{"compound": "rock-salt PbTe", "space_group": "Fm-3m", "expt.": "density = 8.2 g/cm³ (altaite, specific gravity), cohesive energy = 465 kJ/mol (heats of formation)", "method": "DFT (r2SCAN)", "D_calc [g/cm3]": 7.96, "ΔE vs. competing phases [meV per atom]": -297, "cohesion energy [eV/atom]": 3.05}
{"compound": "tetragonal Mg2InNbN4(101)", "space_group": "I-42m", "method": "r2SCAN+rVV10", "remark": "may be polar", "specific surface energy [J/m2]": 2.3}
{"compound": "monoclinic LaTaO4", "space_group": "P2_1/c", "method": "G0W0 from r2SCAN (with r2SCAN's spin-orbit coupling added)", "calculated G0W0+SOC direct band gap [eV]": 5.55, "calculated minimum direct gap minus fundamental gap from G0W0 with spin-orbit coupling [eV]": 0.11}
{"compound": "tetragonal YCr4Ga8", "space_group": "I4/mmm", "method": "DFT (r2SCAN)", "total magnetic moment per atom [Bohr magnetons per atom]": 0.0}